First-principles data

crystal; space group; theory; heat of formation [eV atom⁻¹]
NaB2AsO6; Pna21; DFT (r2SCAN); -2.07